Task: estimate the PBEsol on r2SCAN geometries result for vacancy-assisted Mg migration in MoN (space group Pnma) (substituting for Mo, with an Mo vacancy partner, cell setting b < c < a) (remark: the same calculation in r2SCAN missed its lab check; the perfect host can distort, which makes this less sure; a structure wasn't relaxed in its final electronic state).
Answer: activation energy of diffusion at a fixed vacancy concentration 2.94 eV